{"formula": "Al3Y", "sg": "P63/mmc", "case": "interstitial Al", "xc": "r²SCAN + dilute-defect thermodynamics", "remark": "not checked against measurements", "effective energy of formation of the defect at low temperature, stoichiometric crystal [eV]": 3.37}